crystal & symmetry & system & method & mean atomic volume [Å³ per atom] \\
\hline
K2NiCl4 & P4/mmm & - & r2SCAN & 28 \\
tetragonal Ti₃Cu₂ & I4/mmm, tetragonal & under an applied pressure of 4 GPa & PET-OMAD-S (machine-learned potential) & 14 \\